Simulation summary

Q: What does PBEsol give for wurtzite-type AlN with indium on 8.33% of the cation sites, segregated to every second (0001) plane (Al₄₄In₄N₄₈ supercell, cell shape and volume relaxed to zero stress)?
A: The open-circuit LA velocity along c, v_L^D is 10.02 km s⁻¹.

Task: estimate the PBEsol result for wurtzite Al₀.₆₇Sc₀.₃₃N alloyed with La at 16.7% of the cation sites ((0001) growth plane, +1% biaxial strain, disorder represented by a single quasi-random Al₂₄Sc₁₆La₈N₄₈ supercell) (remark: not checked against measurements).
Answer: open-circuit LA velocity along c, v_L^D 7.04 km s⁻¹

Task: estimate the r2SCAN+rVV10 result for wurtzite Al0.75Sc0.25N with La on 8.33% of the cation sites ((0001) film at +2% biaxial strain, one quasi-random Al32Sc12La4N48 cell) (remark: not checked against measurements).
Answer: open-circuit LA velocity along c, v_L^D 8.23 km s⁻¹

Q: What does r2SCAN give for wurtzite-structure GaN containing 16.7 at.% beryllium and 16.7 at.% titanium relative to total cations (zero stress, one Ga₃₂Be₈Ti₈N₄₈ special quasirandom structure (SQS)) (remark: not checked against measurements)?
A: The open-circuit LA velocity along c, v_L^D is 7.81 km s⁻¹.

Q: What does PBEsol give for wurtzite-structure AlN containing 8.33 at.% calcium and 8.33 at.% titanium relative to total cations ((0001) growth plane, +1% biaxial strain, disorder represented by a single quasi-random Al₄₀Ca₄Ti₄N₄₈ supercell) (remark: not checked against measurements)?
A: The open-circuit LA velocity along c, v_L^D is 9.35 km s⁻¹.

Task: estimate the PBEsol result for wurtzite ZnO alloyed with Be at 25% of the cation sites ((0001) growth plane, 0% biaxial strain, disorder represented by a single quasi-random Zn₃₆Be₁₂O₄₈ supercell) (remark: not checked against measurements).
Answer: open-circuit LA velocity along c, v_L^D 6.89 km s⁻¹

Task: estimate the PBEsol result for wurtzite GaN with In on 16.7% of the cation sites ((0001) film at -3% biaxial strain, one quasi-random Ga40In8N48 cell) (remark: not checked against measurements).
Answer: open-circuit LA velocity along c, v_L^D 7.86 km s⁻¹

Q: What does r2SCAN+rVV10 give for wurtzite AlN with Mg on 12.5% of the cation sites and Sn on 12.5% of the cation sites (stress-free, one quasi-random Al36Mg6Sn6N48 cell)?
A: The open-circuit LA velocity along c, v_L^D is 9.46 km s⁻¹.

Q: What does r2SCAN+rVV10 give for selenium-substituted Zn₀.₆₇Mg₀.₃₃O in the wurtzite structure at an anion-site concentration of 8.33% (zero stress, one Zn₃₂Mg₁₆O₄₄Se₄ special quasirandom structure (SQS)) (remark: not checked against measurements)?
A: The open-circuit LA velocity along c, v_L^D is 6.61 km s⁻¹.

Q: What does r2SCAN give for wurtzite Al₀.₆₇Sc₀.₃₃N alloyed with Ga at 8.33% of the cation sites ((0001) growth plane, -2% biaxial strain, disorder represented by a single quasi-random Al₂₈Sc₁₆Ga₄N₄₈ supercell) (remark: not checked against measurements)?
A: The open-circuit LA velocity along c, v_L^D is 8.97 km s⁻¹.

Q: What does r2SCAN give for wurtzite Al₀.₆₇Sc₀.₃₃N co-doped with Ti on 2.08% of cation sites and C on 2.08% of anion sites (zero stress, one Al₃₁Sc₁₆TiCN₄₇ special quasirandom structure (SQS))?
A: The open-circuit LA velocity along c, v_L^D is 8.74 km s⁻¹.

Q: What does r2SCAN give for wurtzite AlN with B on 4.17% of the cation sites and Lu on 4.17% of the cation sites (stress-free, one quasi-random Al44B2Lu2N48 cell)?
A: The open-circuit LA velocity along c, v_L^D is 10.31 km s⁻¹.

Q: What does HSE06 give for wurtzite Al₀.₆₇Sc₀.₃₃N alloyed with La at 2.08% of the cation sites (zero stress, one Al₃₁Sc₁₆LaN₄₈ special quasirandom structure (SQS))?
A: The open-circuit LA velocity along c, v_L^D is 8.67 km s⁻¹.

Task: estimate the r2SCAN+rVV10 result for wurtzite Al₀.₆₇Sc₀.₃₃N alloyed with Ga at 16.7% of the cation sites ((0001) growth plane, +2% biaxial strain, disorder represented by a single quasi-random Al₂₄Sc₁₆Ga₈N₄₈ supercell) (remark: not checked against measurements).
Answer: open-circuit LA velocity along c, v_L^D 8.03 km s⁻¹

Q: What does HSE06 give for wurtzite Al0.83Sc0.17N with Lu on 4.17% of the cation sites (stress-free, one quasi-random Al38Sc8Lu2N48 cell)?
A: The open-circuit LA velocity along c, v_L^D is 9.14 km s⁻¹.

Q: What does r2SCAN+rVV10 give for wurtzite-structure AlN containing 8.33 at.% zinc and 8.33 at.% zirconium relative to total cations ((0001) growth plane, +1% biaxial strain, disorder represented by a single quasi-random Al₄₀Zn₄Zr₄N₄₈ supercell) (remark: not checked against measurements)?
A: The open-circuit LA velocity along c, v_L^D is 9.44 km s⁻¹.

Q: What does PBEsol give for wurtzite ZnO doped with Si (4.17% of cation sites), charge-compensated by cation vacancies (4.17% of cation sites) (zero stress, one Zn₄₄Si₂O₄₈ special quasirandom structure (SQS)) (remark: not checked against measurements)?
A: The open-circuit LA velocity along c, v_L^D is 6.11 km s⁻¹.

Task: estimate the LDA result for wurtzite Al0.75Sc0.25N with Ga on 16.7% of the cation sites ((0001) film at 0% biaxial strain, one quasi-random Al28Sc12Ga8N48 cell) (remark: not checked against measurements).
Answer: open-circuit LA velocity along c, v_L^D 8.61 km s⁻¹

Task: estimate the PBEsol result for wurtzite-structure GaN containing 4.17 at.% magnesium and 4.17 at.% tin relative to total cations (zero stress, one Ga₄₄Mg₂Sn₂N₄₈ special quasirandom structure (SQS)) (remark: not checked against measurements).
Answer: open-circuit LA velocity along c, v_L^D 7.81 km s⁻¹

Q: What does r2SCAN+rVV10 give for wurtzite-structure AlN containing 16.7 at.% calcium and 16.7 at.% hafnium relative to total cations ((0001) growth plane, +1% biaxial strain, disorder represented by a single quasi-random Al₃₂Ca₈Hf₈N₄₈ supercell) (remark: not checked against measurements)?
A: The open-circuit LA velocity along c, v_L^D is 7.18 km s⁻¹.

Task: estimate the PBEsol result for wurtzite AlN with Be on 12.5% of the cation sites and Si on 12.5% of the cation sites (stress-free, one quasi-random Al36Be6Si6N48 cell).
Answer: open-circuit LA velocity along c, v_L^D 10.71 km s⁻¹

Q: What does r2SCAN give for wurtzite AlN alloyed with Sc at 25% of the cation sites (zero stress, one Al₃₆Sc₁₂N₄₈ special quasirandom structure (SQS))?
A: The open-circuit LA velocity along c, v_L^D is 9.38 km s⁻¹.

Q: What does LDA give for wurtzite AlN alloyed with Sc at 16.7% of the cation sites ((0001) growth plane, -1% biaxial strain, disorder represented by a single quasi-random Al₄₀Sc₈N₄₈ supercell) (remark: not checked against measurements)?
A: The open-circuit LA velocity along c, v_L^D is 9.86 km s⁻¹.

Q: What does r2SCAN+rVV10 give for wurtzite Al₀.₇₅Sc₀.₂₅N alloyed with Y at 8.33% of the cation sites (zero stress, one Al₃₂Sc₁₂Y₄N₄₈ special quasirandom structure (SQS))?
A: The open-circuit LA velocity along c, v_L^D is 8.72 km s⁻¹.

Q: What does PBEsol give for wurtzite Ga₀.₇₅Sc₀.₂₅N alloyed with Y at 12.5% of the cation sites (zero stress, one Ga₃₀Sc₁₂Y₆N₄₈ special quasirandom structure (SQS)) (remark: not checked against measurements)?
A: The open-circuit LA velocity along c, v_L^D is 6.51 km s⁻¹.

Q: What does PBEsol give for wurtzite GaN alloyed with Y at 8.33% of the cation sites ((0001) growth plane, -1% biaxial strain, disorder represented by a single quasi-random Ga₄₄Y₄N₄₈ supercell) (remark: not checked against measurements)?
A: The open-circuit LA velocity along c, v_L^D is 7.47 km s⁻¹.

Q: What does LDA give for wurtzite Al₀.₆₇Sc₀.₃₃N alloyed with Y at 8.33% of the cation sites (zero stress, one Al₂₈Sc₁₆Y₄N₄₈ special quasirandom structure (SQS))?
A: The open-circuit LA velocity along c, v_L^D is 8.08 km s⁻¹.

Task: estimate the r2SCAN result for wurtzite-structure AlN containing 16.7 at.% zinc and 16.7 at.% zirconium relative to total cations ((0001) growth plane, -3% biaxial strain, disorder represented by a single quasi-random Al₃₂Zn₈Zr₈N₄₈ supercell) (remark: not checked against measurements).
Answer: open-circuit LA velocity along c, v_L^D 8.97 km s⁻¹

Q: What does HSE06 give for AlN in the wurtzite structure (fully relaxed cell)?
A: The open-circuit LA velocity along c, v_L^D is 11.17 km s⁻¹.

Task: estimate the r2SCAN+rVV10 result for wurtzite ZnO with Mg on 50% of the cation sites, with the dopants confined to every second basal plane (stress-free, Zn24Mg24O48 cell) (remark: not checked against measurements).
Answer: open-circuit LA velocity along c, v_L^D 7.07 km s⁻¹

Task: estimate the LDA result for wurtzite AlN with Zn on 4.17% of the cation sites and Ti on 4.17% of the cation sites (stress-free, one quasi-random Al44Zn2Ti2N48 cell).
Answer: open-circuit LA velocity along c, v_L^D 10.41 km s⁻¹

Task: estimate the r2SCAN result for wurtzite Al₀.₇₅Sc₀.₂₅N doped with Zr (6.25% of cation sites), charge-compensated by cation vacancies (2.08% of cation sites) ((0001) growth plane, -2% biaxial strain, disorder represented by a single quasi-random Al₃₂Sc₁₂Zr₃N₄₈ supercell) (remark: not checked against measurements).
Answer: open-circuit LA velocity along c, v_L^D 8.90 km s⁻¹